First-principles data

formula; space group; lab value; method; result
Bi₂ZnPdO₆; C2/c; -; DFT-r2SCAN; "density ρ 9.13 g/cc; energy relative to competing phases 25 meV/atom; E_coh per atom 3.84 eV per atom"
NaSbTe₂; R3̄m; "NaSbTe2 (cubic, Fm-3m): density = 5.24 g/cm³ (calculated from lattice parameters; quenched, metastable)"; r2SCAN+rVV10; "density ρ 5.33 g/cc; energy relative to competing phases -31 meV/atom; E_coh per atom 2.75 eV per atom"
hexagonal tantalum diboride; -; density = 12.6 g/cm³ (AlB2 type, X-ray), cohesive energy = 7.37 eV per atom (hexagonal, atomization energy from thermochemical data at 298 K); DFT-r2SCAN; "density ρ 12.30 g/cc; energy relative to competing phases 64 meV/atom; E_coh per atom 7.46 eV per atom; electronic DOS g(EF) 0.31 per eV per atom"
MgTe₃; Im3̄m; -; r2SCAN+rVV10; "density ρ 5.75 g/cc; energy relative to competing phases 128 meV/atom; E_coh per atom 2.74 eV per atom; electronic DOS g(EF) 0.29 per eV per atom"